Q: What does DFT (r2SCAN) give for MgCdZnAs2 (I41/acd)?
A: The ΔHf is -0.39 eV atom⁻¹.

Task: estimate the hybrid DFT (HSE06) result for Th4TiGe4MoN14 (P1).
Answer: ΔHf -0.96 eV atom⁻¹

Task: estimate the r²SCAN+rVV10 result for Ca2HfSnN4 (calcium hafnium tin nitride) (R-3m).
Answer: ΔHf -1.29 eV atom⁻¹

Q: What does r²SCAN+rVV10 give for YAgS2 (yttrium silver sulfide) (P-3m1)?
A: The ΔHf is -1.53 eV atom⁻¹.